First-principles data

We ran rVV10 on a 2D sheet of MoReS4 (Cm) (3 layers) and found that its E_vac − E_F is 4.59 eV.
We ran MACE-MPA-0 (machine-learned potential) on the (010) surface of HfTiNbN3 (Imm2) (8.7 Å film) and found that its surface energy γ is 1.22 J m-2.